Crystal & Symmetry & Case & Method & Remark & Result \\
\hline
VSi$_{2}$ (vanadium silicide) & P6$_{2}$22 & freestanding (0001) thin film (t = 0.84 nm), 4 ML thick & PBEsol on rescaled r2SCAN geometries & - & largest atomic magnetic moment 1.02 μB; lowest atomic magnetic moment (negative if opposed to the largest) -0.01 μB; net sum of the atomic magnetic moments (per 12-atom cell) 2.24 μB \\
bare CoSi$_{2}$(111) slab whose topmost trilayer is Si–Co–Si & - & O atom (bonded to 3 Si of the surface) of reacted O3 (split into 2 × O (on Si) and O (on Co and Si)), surface coverage 0.91 nm⁻² & r2SCAN+rVV10 & other products may be lower & shortest bond length O-Si (to the surface) 1.77 Å; longest bond length O-Si (to the surface) 1.81 Å; height above the adsorbate-free surface's top heavy atom -1.4 Å \\
amorphous mixed oxide of indium, gallium and zinc in the atomic proportions 2:1:3 & - & Zn atom (neighbours O at 1.88 and 1.96 Å; H at 1.59 Å; nearest metal Zn at 2.66 Å; 1.59 Å from the defect) at an O vacancy holding two H (charge +2; as one H on metal and a hydroxyl; the missing O was bonded to 1 In and 2 Zn; nearest metals Zn at 1.9 Å, In at 2.2 Å, Zn at 2.4 Å, In at 3.1 Å and Zn at 3.6 Å) & HSE06 on r2SCAN geometries & such values missed their lab check; a learned potential made the glass & quadrupole coupling C_Q of ⁶⁷Zn 54.4 MHz; field-gradient asymmetry η 0.45 \\
phosphosilicate glass (PSG) with P:Si = 1:8 (Si$_{32}$P$_{4}$O$_{74}$ model) & - & reaction Si-O + H2O → Si-OH + H-O of one molecule with one Si-O bond, scission of a representative 1.62 Å bond, with 4 O around the attacked silicon and 2 Si subtending 137° at the leaving oxygen & PBE0-D3(BJ) on r2SCAN+rVV10 geometries & the glass is a bond-switching model & computed gap of the cell at Γ (before the molecule comes) 7.85 eV; computed gap of the cell at Γ (with the molecule beside it, before it reacts) 7.42 eV; computed gap of the cell at Γ (at the transition state) 7.85 eV; computed gap of the cell at Γ (in the product) 7.74 eV \\
TiI on a C54 TiSi$_{2}$(131) surface terminated by both Si and Ti atoms (indexed with a < b < c) & - & - & optB88-vdW//rev-vdW-DF2 & the same calculation in rev-vdW-DF2 missed its lab check & formation energy (against Ti(s), HI(g) and H2(g)) -2.56 eV \\
SiMeCl3 adsorbed on β-Si3N4(0001) with 6.0 NH2 and 6.0 NH per nm² & - & molecular adsorbate, areal density 0.67 nm⁻² & rev-vdW-DF2//r2SCAN+rVV10 & not checked against measurements & adsorption energy (negative if bound) -0.39 eV \\
Si$_{2}$ON$_{2}$ & Cmc2$_{1}$ & phosphorus dopant on an oxygen site, μ$_{i}$ = μ$_{i}$(pure element) for every species & hybrid DFT (HSE06) & not checked against measurements & formation energy with Fermi level at valence band top (charge -1) 9.92 eV \\
4H-SiC & P63mc & interstitial Ni, 4H polytype, neutral, 1e20 defects/cm³, averaged over directions & r2SCAN + T-matrix and Boltzmann transport & this method missed its lab check & reduction of the lattice thermal conductivity at 300 K 54 %; added thermal resistivity at 300 K 2.8 m K/kW \\